First-principles data

Q: What does DD-r²SCANH give for triclinic C8H8OSe2 (space group #2) (pressure: 1 GPa)?
A: The calculated VBM–CBM gap is 3.37 eV.

Q: What does DD-r²SCANH give for CdSnO3 (space group R-3c) (-1% biaxial strain in the (0001) plane)?
A: The calculated VBM–CBM gap is 3.24 eV.
When unstrained CdSnO3 (perovskite) is measured, the band gap is 3.0 eV.

Task: estimate the AM05 result for antiperovskite tetracobalt nitride (under biaxial strain of +2.25% in the (001) plane).
Answer: calculated VBM–CBM gap 0.00 eV

Task: estimate the revPBE0 result for Rb3Cs3Cd6AsP5 (space group P31m) (-1.5% uniaxial strain along [1-100]).
Answer: calculated VBM–CBM gap 1.50 eV

Q: What does HSE06 hybrid DFT give for tetragonal CaRhAs (space group #131)?
A: The calculated VBM–CBM gap is 0.00 eV.

Q: What does DFT-LDA give for Ta2GaC MAX phase (under biaxial strain of +2% in the (0001) plane)?
A: The calculated VBM–CBM gap is 0.00 eV.

Task: estimate the HSE06 hybrid DFT result for rhombohedral Pb3Zn2STe4 (space group #160).
Answer: calculated VBM–CBM gap 0.79 eV

Task: estimate the MN12-L result for tetragonal Ti5ZnGa2 (space group #139).
Answer: calculated VBM–CBM gap 0.00 eV

Q: What does DFT (PBEsol) give for hexagonal Mn4HgGaC2 (space group #187)?
A: The calculated VBM–CBM gap is 0.00 eV.

Task: estimate the HSE06 hybrid DFT result for trigonal InCuTiCl6 (space group #149) (under biaxial strain of -0.75% in the (0001) plane).
Answer: calculated VBM–CBM gap 1.39 eV

Q: What does HSE06 hybrid DFT give for CdAl4As2P2S (space group Pm) (+1.5% biaxial strain in the (001) plane)?
A: The calculated VBM–CBM gap is 2.21 eV.

Q: What does DFT (PBEsol) give for orthorhombic WMoC (space group #29) (uniaxial [001] strain of +0.8%)?
A: The calculated VBM–CBM gap is 0.00 eV.

Task: estimate the HSE06 hybrid DFT result for monoclinic Ba5SnS6 (space group #12) (under biaxial strain of +3% in the (100) plane).
Answer: calculated VBM–CBM gap 2.73 eV

Q: What does HSE06 hybrid DFT give for Ba2LaRuO6 (space group R-3) (+2% uniaxial strain along [0001])?
A: The calculated VBM–CBM gap is 2.25 eV.

Q: What does DFT (PBEsol) give for tetragonal Be12Ta (space group #139)?
A: The calculated VBM–CBM gap is 0.00 eV.
Experimentally, it has a band gap of 0 eV (metallic, no gap).

Q: What does HISS+SOC give for Nb2GaSn3 (space group Fdd2)?
A: The calculated VBM–CBM gap is 0.00 eV.